First-principles data

* a-SiO₂ surface covered with fluorine at 4.1 atoms/nm², reaction MoOCl4 → MoOCl3* + Cl*, 1.45 nm² surface unit cell: r2SCAN+rVV10 (remark: one patch of a glass that a learned potential made; the slab has a lower form) dTS(Cl–Si) of the bond formed in the reaction 2.28 Å, Si–O separation at the saddle point for the bond that breaks 2.25 Å, TS imaginary frequency (lower bound) 155 cm^-1